First-principles data

| crystal | method | remark | 0 K dissociation energy [eV] |
|---|---|---|---|
| the gas-phase dissociation ReBr2⁻ → ReBr⁻ + Br | ωB97M-V//ωB97X-D3(BJ) | not checked against measurements | 4.46 |
| dissociation of gas-phase IrOF3⁺ into IrOF2⁺ and F | ωB97M-V//ωB97X-D3(BJ) | not checked against measurements | 1.91 |